According to r2SCAN meta-GGA, CdAg$_4$Ge$_2$S$_7$ (Cc) has a Ge–S nearest-neighbor distance of 2.18 Å, an Ag–S nearest-neighbor distance of 2.48 Å and a Cd–S nearest-neighbor distance of 2.54 Å.